DFT results

* Dy2O3 in Ia-3, Pt on Dy's site, on the 24d site with 6 O neighbours at a mean 2.28 Å: r2SCAN QTAIM charge of the Pt atom with the defect in the +3 charge state 1.87 e, QTAIM charge of the Pt atom with the defect in the +2 charge state 1.72 e, QTAIM charge of the Pt atom with the defect in the +1 charge state 1.51 e, QTAIM charge of the Pt atom with the defect in the 0 charge state 1.17 e, QTAIM charge of the Pt atom with the defect in the -1 charge state 0.73 e, QTAIM charge of the Pt atom with the defect in the -3 charge state -0.19 e
* InAl7N8 in Cm, Pt on In's site, an ordered alloy: r2SCAN QTAIM charge of the Pt atom with the defect in the +3 charge state 1.16 e, QTAIM charge of the Pt atom with the defect in the +2 charge state 1.00 e, QTAIM charge of the Pt atom with the defect in the 0 charge state 0.60 e, QTAIM charge of the Pt atom with the defect in the -1 charge state 0.25 e, QTAIM charge of the Pt atom with the defect in the -2 charge state -0.17 e, QTAIM charge of the Pt atom with the defect in the -3 charge state -0.69 e